Computed values

CuGaSeTe [I212121], +1.6% biaxial strain in the (100) plane by GGA-PBEsol (remark: without LO-TO splitting) => highest optical phonon frequency at Γ 217 1/cm
rhombohedral In₆AlAs₆Sb [No. 160] by r²SCAN => ΔHf -0.36 eV/atom
Au2HgGeS2Se2 [C2] by GGA-PBEsol => reciprocal of the direction-averaged inverse hole effective mass 0.681 m_0, G_Hill 8.43 GPa, Hill-averaged Young's modulus 21.84 GPa, Poisson's ratio (Voigt–Reuss–Hill average) 0.295, longitudinal wave speed cL in a polycrystal 1.946 km s⁻¹
orthorhombic PtCuAl [No. 40] by WC => density of states within about 0.2 eV of the Fermi energy 0.339 states/eV per atom
orthorhombic WCu₃Al₄ [No. 65] by HSE => density of states within about 0.2 eV of the Fermi energy 0.267 states/eV per atom
hexagonal KTlGe [No. 187] by r²SCAN => volumetric mass density 5.216 g cm⁻³, mean distance to the closest neighbouring atom 3.048 Å, lattice parameter a 4.616 Å, c-axis lattice parameter 5.454 Å, average Tl-site bond length (3 nearest neighbors) 2.665 Å
alpha-Zr by GGA-PBEsol => resistivity ρ at 300 K 50.2 μΩ-cm [experimental value: resistivity 40 μΩ cm (hexagonal, 273 K)]
orthorhombic Cu₂SnSiO₆ [No. 25], strained +1.5% in shear between [100] and [010] by HSE (remark: not the ground state) => total magnetic moment per atom 0.20 μB per atom
monoclinic MgTa₂O₆ [No. 12] by MACE-MPA-0 (machine-learned potential) (remark: without LO-TO splitting) => highest optical phonon frequency at Γ 847 1/cm
rhombohedral Al₄P₃As [No. 160] by GGA-PBEsol => volume per atom 21.1 Å³ per atom
tetragonal GaB₂As₃ [No. 119] by HSE => theoretical band gap 1.20 eV
tetragonal BeHg₂Zn₂Se₅ [No. 119] by r²SCAN => lowest ω_opt(Γ) (< 0 if imaginary) 22.00 1/cm
cubic PtIrSi [No. 216] by r²SCAN => theoretical band gap 0.00 eV
monoclinic CsAg₂Cl₂I [No. 11] by GGA-PBEsol => theoretical band gap 2.20 eV
3C-GeC by GGA-PBEsol => highest zone-center phonon frequency of the computed cell 747.2 1/cm, ΔE_mix vs. Fd3̄m Ge and Fd3̄m C 365.0 meV atom⁻¹
Si4GeSn3 [Cmm2], +4.5% biaxial strain in the (001) plane by GFN1-xTB (tight binding) => strain energy Es 45.58 meV atom⁻¹, average in-plane stress (tensile positive) 3.491 GPa